Computed values

We ran r2SCAN on Re at a Σ = 5 (001) twist boundary in fcc Rh (solute coverage of one atom per 0.72 nm²) (remark: this method missed its lab check) and found that its segregation energy at the most stable site, relative to a substitutional site in bulk Rh (negative = favorable segregation) is -0.15 eV.